Na<sub>3</sub>Fe<sub>2</sub>O<sub>2</sub>S<sub>2</sub> (space group C2/c, #15) by r²SCAN → magnetic moment 0.0 Bohr magnetons per atom
Zr<sub>2</sub>Fe<sub>3</sub>Al (space group P6<sub>3</sub>/mmc, #194) by r²SCAN → magnetic moment 0.0 Bohr magnetons per atom